isolated molybdenum adatom on TiN(111) with NH groups filling all nitrogen sites of the next growth layer / r²SCAN+rVV10 (remark: a lower site may have been missed; an idealized termination) / dTS(ad–H), shortest, lowest-barrier hop 1.86 Å / Δz from the clean surface's topmost atom, at the saddle point of the hop with the lowest activation energy -0.07 Å / atoms-in-molecules (AIM) charge at the saddle point of the minimum-barrier hop 1.06 e / absolute Hirshfeld spin moment of the adatom at the saddle point of the easiest hop 0.00 Bohr magnetons